DFT results

Calculations on CuGaS2 grown at 950 °C with copper share 1 and anion share 1, incorporating 46% CuGaSe2 and 10^20.5 zinc dopant atoms per cm³ with VASP (PBEsol) (remark: a lower limit) yield a log₁₀ of the solute saturation concentration in cm⁻³ of 21.50. Calculations on CuAlS2 with 10^18.5 zinc dopant atoms per cubic centimetre, synthesized at 950 °C with the anion share set to 1 and the copper share to 1 with our DFT code (r²SCAN) yield a log₁₀ of the solute saturation concentration in cm⁻³ of 21.20 and a chemical potential excess over saturation of -0.677 eV. With our DFT code (r²SCAN), we obtain for Cd-doped Si (10^20.4 cm⁻³) grown at 650 °C (remark: an upper limit) a log₁₀ of the solute saturation concentration in cm⁻³ of 10.00. With our DFT code (r²SCAN), we obtain for ZnTe–MgTe alloy (20% MgTe) doped with Li to 10^18 cm⁻³, grown at 800 °C, anion share 1 and a hydrogen partial pressure of 10^−1 bar, with a post-growth anneal at 500 °C a log₁₀ of the solute saturation concentration in cm⁻³ of 20.46 and a chemical potential excess over saturation of -0.807 eV.